Relaxed structures from a DFT study of the gas-phase insertion TaH3Cp2 + SiF2 → TaH2(SiHF2)Cp2

They can include metastable forms and fragments. Learned potentials proposed many of the starting structures.

A free molecule (10 C, 2 F, 13 H, 1 Si and 1 Ta atoms, singlet), relaxed in ωB97X-D3(BJ):
27
pbc="F F F"
Ta 0.156 -0.31 -0.08
C -1.506 0.611 -1.498
H -1.574 1.652 -1.809
C -0.881 -0.455 -2.22
H -0.294 -0.345 -3.131
C -1.172 -1.677 -1.559
H -0.846 -2.665 -1.874
C -1.944 -1.379 -0.409
H -2.319 -2.104 0.312
C -2.151 0.034 -0.368
H -2.73 0.578 0.376
C -0.225 0.368 2.142
H -1.16 0.847 2.428
C 0.051 -1.033 2.183
H -0.641 -1.816 2.489
C 1.395 -1.227 1.776
H 1.911 -2.182 1.704
C 1.945 0.041 1.456
H 2.951 0.234 1.09
C 0.949 1.04 1.703
H 1.095 2.118 1.661
F 2.457 2.297 -0.587
Si 0.95 1.882 -1.02
H 0.902 2.044 -2.499
F 0.116 3.191 -0.504
H 1.531 0.003 -1.194
H 1.034 -1.747 -0.566

The reactants' complex (10 C, 2 F, 13 H, 1 Si and 1 Ta atoms, singlet), relaxed in ωB97X-D3(BJ):
27
pbc="F F F"
Ta 0.158 0.28 -0.34
C -0.397 1.249 1.796
H 0.257 1.118 2.655
C -0.313 2.299 0.84
H 0.406 3.115 0.851
C -1.36 2.114 -0.111
H -1.595 2.777 -0.94
C -2.052 0.925 0.235
H -2.91 0.512 -0.293
C -1.451 0.387 1.415
H -1.744 -0.521 1.94
C -0.957 -1.41 -1.587
H -2.033 -1.365 -1.745
C -0.295 -2.058 -0.5
H -0.765 -2.576 0.335
C 1.097 -1.911 -0.697
H 1.881 -2.3 -0.047
C 1.307 -1.145 -1.875
H 2.272 -0.855 -2.286
C 0.03 -0.859 -2.443
H -0.15 -0.329 -3.376
H 1.595 1.238 -0.7
H 1.573 0.065 0.781
H 0.148 1.346 -1.705
F 0.822 -1.586 2.513
Si 2.266 -0.89 2.125
F 2.208 0.379 3.16
